First-principles data

| formula | symmetry | theory | result |
|---|---|---|---|
| magnesium tetraboride (MgB4) | Pnma | HSE | lattice thermal conductivity along the a axis at room temperature from the Boltzmann transport equation with HSE06 13.16 W/(m·K); lattice contribution to the thermal conductivity along b at room temperature (Boltzmann transport, HSE06 hybrid functional) 17.83 W/(m·K); BTE-predicted c-direction phonon thermal conductivity κph at room temperature in HSE06 13.93 W/(m·K); κ-weighted median phonon MFP (HSE06, BTE, 300 K) 31.0 nm; isotropic average of κl at room temperature in the absence of isotopic disorder (HSE06 Boltzmann transport calculation) 16.30 W/(m·K); relative weight of the four-phonon channel in the scattering of phonons that carry heat, from HSE06-based Boltzmann transport at room temperature 9.1 % |
| CuBa | P63/mmc | r2SCAN with the coupling to phonons | linear specific heat coefficient at the r2SCAN level 2.42 mJ/(mol K²) |